Simulation summary

compound	space group	case	theory	result
InP<sub>2</sub>RbSr	#115	-	GGA-PBEsol	computed band gap 0.43 eV
O<sub>12</sub>Sb<sub>5</sub>Sc	#166	-	MACE-MPA-0 (machine-learned potential)	formation energy -1.74 eV per atom
AsIn<sub>4</sub>PSb<sub>2</sub>	#8	-	MACE-MPA-0 (machine-learned potential)	lowest optical phonon at the zone centre (negative if imaginary) 39.92 cm⁻¹
Ga2AlAs3	P3m1	+2% uniaxial strain along [11-20]	MACE-MPA-0 (machine-learned potential)	volume 23.8 Å³ per atom